DFT results

When a (001) slab of Nb₂Co₇ (about 12 Å thick) is calculated with PBEsol, the magnetic moment is 0.77 μB per atom.

We ran mBEEF on a neutral C vacancy defect (site 2 of 2) in trigonal Hf₈C₃N₃S₂ in #164 (48-atom cell) and found that its electronic density of states near the Fermi level (within about 0.4 eV) is 0.268 states/eV per atom.